Compound & Symmetry & Functional & Remark & Result \\
\hline
CaNiCu & Imma & PBEsol & - & B_0 91 GPa \\
K2NiF4-type CdRb2Cl4 & - & r2SCAN & without LO-TO splitting & highest Γ-point phonon frequency 254 1/cm \\
Ti2V2NiZn & I-4m2 & PBEsol & - & ΔH_f -0.1 eV atom⁻¹ \\
InAsS & P2_1/m, #11 & BEEF-vdW & - & ΔH_f -0.4 eV atom⁻¹ \\